We ran DFT-r2SCAN on Mn4 Nb1 Si2 (space group P4_2/mnm) and found that its shear modulus is 77 GPa and its Young's modulus is 193 GPa.
When mullite-type Bi2Ga4O9 is calculated with G0W0@r2SCAN, before the exciton, the theoretical band gap by G0W0, before the exciton is 4.88 eV.
When the (001) surface of VPdAu (space group Imm2) is calculated with DFT-r2SCAN, the surface energy is 1.65 J/m2.
We ran r2SCAN+U on Ga3 O6 Ti1 (space group Cm) and found that its net magnetic moment is 0.00 μB/atom.
When Ca2 O6 Sb1 Sc1 (space group P2_1/c) is calculated with DFT-r2SCAN, the density is 4.68 g/cm³, the energy above competing phases is -54 meV/atom and the cohesive energy is 5.74 eV/atom.
When As6 N7 O7 Sb1 Th14 (space group P3) is calculated with r2SCAN+rVV10, the density is 9.55 g/cm³, the energy above competing phases is 29 meV/atom and the cohesive energy is 7.21 eV/atom.
When Sb3 Sr3 Y1 (space group R3) (non-spin-polarized) is calculated with DFT-r2SCAN, the formation energy is -1.29 eV/atom.
When Cr2 Mn1 Na2 Se6 (space group C2/m) is calculated with DFT-r2SCAN, the theoretical band gap is 0.27 eV.